Mo (Im-3m), Ru-S pair (Ru on Mo's site and S on Mo's site), 108-site supercell / r²SCAN (remark: this method missed its lab check on indium's pairs in Cu and Ag) / maximum binding energy among the configurations examined (attraction positive): 0.375 eV